Calculated properties

- In7NSb6 (R3m): PET-OMat-S (machine-learned potential) min. optical phonon freq. at Γ (imag. as negative) -41.50 1/cm
- NbW (I41/amd): HSE06 hybrid DFT DOS within ~0.4 eV of E_F 0.605 states/eV per atom
- LaHBrI (P-3m1): rev-vdW-DF2 (remark: without LO-TO splitting) highest optical phonon frequency at Γ 962 1/cm
- Sn2Pb3Se3Te2 (R-3m): PET-MAD-S 1.6 (machine-learned potential) heat of formation -0.50 eV per atom